Simulation summary

Within HSE06 at r2SCAN's lattice, the C_{O}–Si_{Al} pair in alpha-Al₂O₃ (R3̄c, no. 167) (C1 geometry, q = 0) is found to have a d(C–Si) at the defect of 1.795 angstrom.